Computed values

formula & space group & theory & result \\
\hline
Mg$_{3}$Pd$_{2}$Ag$_{3}$ & P-62m & DFT (r2SCAN) & average volume per atom 17.1 Å3/atom \\
BaLa4Au5 & P4/mmm & DFT (r2SCAN) & N_5d(E$_{F}$) of Ba in states/(eV·Ba atom) 0.83; N_5d(E$_{F}$) of La in states/(eV·La atom) 0.93; N_4f(E$_{F}$) of La in states/(eV·La atom) 0.14; N_5d(E$_{F}$) of Au in states/(eV·Au atom) 0.089 \\
BaSr2SbN & P4/mmm & r2SCAN+rVV10 & electric field gradient V$_{zz}$ at Ba -30.0 ×10²¹ V/m²; Ba quadrupolar asymmetry parameter η$_{Q}$ 0.00; absolute value of the nuclear quadrupole coupling constant of barium 171 MHz; Ba NQR frequency ν$_{NQR}$ (highest line) 85.5 MHz; electric field gradient V$_{zz}$ at Sr -20.7 ×10²¹ V/m²; Sr quadrupolar asymmetry parameter η$_{Q}$ 0.01 \\
C13H32Br2N2O2 & P1 & r2SCAN+rVV10 & stiffness matrix element C$_{11}$ 17.5 GPa; stiffness matrix element C$_{12}$ 8.7 GPa; stiffness matrix element C$_{13}$ 11.2 GPa; stiffness matrix element C$_{22}$ 15.5 GPa; stiffness matrix element C$_{23}$ 5.6 GPa; stiffness matrix element C$_{33}$ 23.5 GPa \\